DFT results

According to DFT (r2SCAN), orthorhombic Sr2Sn3Ge (Pmm2, No. 25) has a ⟨V_Bader⟩(Sr) of 21.7 Å3, a ⟨V_Bader⟩(Sn) of 37.8 Å3 and a ⟨V_Bader⟩(Ge) of 32.4 Å3.
According to DFT (r2SCAN), orthorhombic ScHf3 (Imm2, No. 44) has a ⟨V_Bader⟩(Sc) of 13.1 Å3 and a ⟨V_Bader⟩(Hf) of 25.9 Å3.
At the DFT (r2SCAN) level, monoclinic Y2Rh2Zn3 (C2/m, No. 12) shows an yttrium 4d occupation number per atom of 2.3, a centre of gravity of the occupied Y 4d states with respect to the Fermi energy of -2.38 eV, a rhodium 4d occupation number per atom of 8.6, a centre of gravity of the occupied Rh 4d states with respect to the Fermi energy of -2.39 eV, a zinc 3d occupation number per atom of 10 and a centre of gravity of the occupied Zn 3d states with respect to the Fermi energy of -7.24 eV.
According to DFT (r2SCAN), rhombohedral Sc3TiRu4 (R-3m, No. 166) has an average volume per atom of 15.8 Å³ per atom.